Computed values

Formula & Space group & System & Method & Remark & Y 3d XPS chemical shift vs. Y on the Hf site (q = -1) [eV] & Initial-state Y 3d binding-energy shift with respect to the Y_Hf defect with charge -1 [eV] & Final-state screening term in ΔE$_{B}$(Y 3d) relative to Y_Hf(q = -1) [eV] \\
\hline
HfZrO$_{4}$ (hafnium zirconate) & Pc & defect pair of a Sc substitutional on Hf and an Y substitutional on Zr ($\mathrm{Sc_{Hf}}$–$\mathrm{Y_{Zr}}$), polar orthorhombic phase, Hf and Zr in alternate (001) planes, charge 0, atom: Y with 7 O at 2.19 to 2.36 Å, part of the defect & r2SCAN ΔSCF & such values missed their lab check, which had only other elements & 0.33 & 0.32 & 0.01 \\